First-principles data

| compound | symmetry | system | functional | remark | result |
|---|---|---|---|---|---|
| Ag3CuPd2Sn2 | Amm2, #38 | - | r2SCAN | doubtful | DOS near EF (about ±0.2 eV) 0.324 states/eV per atom |
| ZrTiTa2Si2 | Amm2, #38 | at 3 GPa | PBE | - | DOS near EF (about ±0.2 eV) 0.842 states/eV per atom |
| InGa2Sb2As | P3m1, #156 | +1% biaxial strain in the (11-20) plane, other dimensions held | PBEsol | - | DOS near EF (about ±0.2 eV) 0.088 states/eV per atom; strain energy 1.977 meV atom⁻¹; average in-plane stress (σxx + σyy)/2 (tensile > 0) 1.160 GPa |
| CoNiAl2 | P4/mmm, #123 | +4.5% shear strain between [100] and [001] | PBEsol | - | DOS near EF (about ±0.2 eV) 0.534 states/eV per atom; average Fermi velocity 4.202 10⁵ m/s; electron spin polarization in an energy window around EF 13.97 %; max. atomic spin moment ms 0.464 Bohr magnetons |
| BaFe2PAs | I4mm, #107 | +1.5% biaxial strain in the (110) plane | SCAN | - | DOS near EF (about ±0.2 eV) 0.547 states/eV per atom; strain energy 4.705 meV atom⁻¹; average in-plane stress (σxx + σyy)/2 (tensile > 0) 2.755 GPa |
| Au2Cu2InBi | I4mm, #107 | - | r2SCAN | - | DOS near EF (about ±0.2 eV) 0.321 states/eV per atom |
| TaNbMn2Ru4 | R-3m | -1% biaxial strain in the (0001) plane | PBE | - | DOS near EF (about ±0.2 eV) 0.745 states/eV per atom; electron spin polarization in an energy window around EF 70.51 %; max. atomic spin moment ms 3.446 Bohr magnetons; strain energy 3.977 meV atom⁻¹; average in-plane stress (σxx + σyy)/2 (tensile > 0) -4.356 GPa |
| PtPdGeSi | Pm | -3% uniaxial strain along [100] | r2SCAN | - | DOS near EF (about ±0.2 eV) 0.235 states/eV per atom |
| Hf2Au | I4/mmm, #139 | -0.75% uniaxial strain along [100] | PBEsol | - | DOS near EF (about ±0.2 eV) 0.357 states/eV per atom; average Fermi velocity 5.007 10⁵ m/s; strain energy 0.467 meV atom⁻¹; tension-positive uniaxial stress -1.054 GPa |
| fluorite-type PtSn2 | Fm-3m, #225 | - | PBEsol | - | DOS near EF (about ±0.2 eV) 0.347 states/eV per atom; arithmetic mean of the Voigt and Reuss shear moduli 26.96 GPa; VRH Young's modulus 74.56 GPa; elastic tensor component C11 149.9 GPa; elastic tensor component C12 83.97 GPa; elastic tensor component C44 23.57 GPa |
| In3GaSe6 | R3, #146 | - | PBE+D3(BJ) | doubtful | DOS near EF (about ±0.2 eV) 0.025 states/eV per atom |
| Pd3IrPt2Ge3 | Pm, #6 | +3% biaxial strain in the (010) plane, other dimensions held | r2SCAN | - | DOS near EF (about ±0.2 eV) 0.310 states/eV per atom; average in-plane stress (σxx + σyy)/2 (tensile > 0) 10.45 GPa |
| HfFe5Sn2Ge2 | Cm, #8 | - | RPBE | - | DOS near EF (about ±0.2 eV) 0.682 states/eV per atom; electron spin polarization in an energy window around EF -28.57 %; max. atomic spin moment ms 2.472 Bohr magnetons |
| MoPI | P-6m2, #187 | - | rev-vdW-DF2 | - | DOS near EF (about ±0.2 eV) 0.832 states/eV per atom; electron spin polarization in an energy window around EF 53.71 %; max. atomic spin moment ms 1.524 Bohr magnetons |
| Hf2Zr3Pb | P-6m2, #187 | on the lattice of Hf2Zr3Ga | LDA | - | DOS near EF (about ±0.2 eV) 0.734 states/eV per atom |
| CeB3C3 | R3m, #160 | - | PBEsol | doubtful | DOS near EF (about ±0.2 eV) 0.534 states/eV per atom; electron spin polarization in an energy window around EF 23.28 %; max. atomic spin moment ms 0.121 Bohr magnetons |